Computed values

[DFT-r2SCAN] monoclinic Zn6CuRh2 [C2/m]: reflectance (450 nm) = 49 %, reflectance (550 nm) = 57 %, reflectance (633 nm) = 59 %, reflectance (650 nm) = 59 %
[DFT-r2SCAN] hexagonal CoMg2Ge [P6_3/mmc]: reflectance (450 nm) = 44 %, reflectance (550 nm) = 44 %, reflectance (633 nm) = 57 %, reflectance (650 nm) = 57 %
[DFT-r2SCAN] tetragonal AuCo2Zr2 [P4/mbm]: reflectance (450 nm) = 53 %, reflectance (550 nm) = 55 %, reflectance (633 nm) = 54 %, reflectance (650 nm) = 54 %
[DFT-r2SCAN] GdCo2B2C [I4/mmm]: reflectance (450 nm) = 57 %, reflectance (550 nm) = 57 %, reflectance (633 nm) = 57 %, reflectance (650 nm) = 56 %
[DFT-r2SCAN] orthorhombic Ni6TiSc5 [Immm]: reflectance (450 nm) = 39 %, reflectance (550 nm) = 35 %, reflectance (633 nm) = 41 %, reflectance (650 nm) = 42 %
[DFT-r2SCAN] rhombohedral Sc2NTe [R-3m]: reflectance (450 nm) = 35 %, reflectance (550 nm) = 35 %, reflectance (633 nm) = 33 %, reflectance (650 nm) = 33 %
[DFT-r2SCAN] trigonal ordered Ba0.5Ca0.5PdIn [P-3m1]: reflectance (450 nm) = 46 %, reflectance (550 nm) = 58 %, reflectance (633 nm) = 65 %, reflectance (650 nm) = 66 %
[DFT-r2SCAN] cubic PdIrHfSc [F-43m]: reflectance (450 nm) = 29 %, reflectance (550 nm) = 41 %, reflectance (633 nm) = 59 %, reflectance (650 nm) = 61 %
[DFT-r2SCAN] Ru4PdAl5 [P4/mmm]: reflectance (450 nm) = 40 %, reflectance (550 nm) = 34 %, reflectance (633 nm) = 44 %, reflectance (650 nm) = 47 %
[r²SCAN+rVV10] tetragonal Au2BaSiTe4 [I-42m]: reflectance (450 nm) = 37 %, reflectance (550 nm) = 40 %, reflectance (633 nm) = 41 %, reflectance (650 nm) = 40 %
[DFT-r2SCAN] tetragonal AuCu6Rh [P4/mmm]: reflectance (450 nm) = 59 %, reflectance (550 nm) = 64 %, reflectance (633 nm) = 67 %, reflectance (650 nm) = 67 %
[DFT-r2SCAN] cubic RhLaBa2O6 [Fm-3m]: reflectance (450 nm) = 12 %, reflectance (550 nm) = 8 %, reflectance (633 nm) = 31 %, reflectance (650 nm) = 30 %
[DFT-r2SCAN] tetragonal GaPtY2 [P4/mmm]: reflectance (450 nm) = 46 %, reflectance (550 nm) = 52 %, reflectance (633 nm) = 61 %, reflectance (650 nm) = 63 %
[DFT-r2SCAN] monoclinic BiZn2Pd8 [C2/m]: reflectance (450 nm) = 55 %, reflectance (550 nm) = 59 %, reflectance (633 nm) = 62 %, reflectance (650 nm) = 63 %
[DFT-r2SCAN] tetragonal CuZr2 [I4/mcm]: reflectance (450 nm) = 53 %, reflectance (550 nm) = 59 %, reflectance (633 nm) = 65 %, reflectance (650 nm) = 66 %
[DFT-r2SCAN] orthorhombic In3Sc2 [Fdd2]: reflectance (450 nm) = 51 %, reflectance (550 nm) = 51 %, reflectance (633 nm) = 53 %, reflectance (650 nm) = 54 %
[DFT-r2SCAN] tetragonal AlNi4Mg3 [P4/mmm]: reflectance (450 nm) = 46 %, reflectance (550 nm) = 49 %, reflectance (633 nm) = 56 %, reflectance (650 nm) = 58 %
[r²SCAN+rVV10] monoclinic AgY6Te3Se2 [C2/m]: reflectance (450 nm) = 23 %, reflectance (550 nm) = 33 %, reflectance (633 nm) = 41 %, reflectance (650 nm) = 43 %
[DFT-r2SCAN] tetragonal Zn8Ni4Sr [I4/mmm]: reflectance (450 nm) = 56 %, reflectance (550 nm) = 57 %, reflectance (633 nm) = 55 %, reflectance (650 nm) = 55 %
[DFT-r2SCAN] orthorhombic Ni3Fe [Pmmm]: reflectance (450 nm) = 65 %, reflectance (550 nm) = 64 %, reflectance (633 nm) = 65 %, reflectance (650 nm) = 65 %
[DFT-r2SCAN] IrSe2 [C2/m]: reflectance (450 nm) = 49 %, reflectance (550 nm) = 46 %, reflectance (633 nm) = 42 %, reflectance (650 nm) = 42 %
[DFT-r2SCAN] TiNb5C4 [C2/m]: reflectance (450 nm) = 48 %, reflectance (550 nm) = 50 %, reflectance (633 nm) = 52 %, reflectance (650 nm) = 53 %
[DFT-r2SCAN] tetragonal GaFeHf2 [P4/mmm]: reflectance (450 nm) = 51 %, reflectance (550 nm) = 54 %, reflectance (633 nm) = 51 %, reflectance (650 nm) = 51 %
[r²SCAN+rVV10] LaAg2Sb2 [Cmcm]: reflectance (450 nm) = 49 %, reflectance (550 nm) = 47 %, reflectance (633 nm) = 49 %, reflectance (650 nm) = 49 %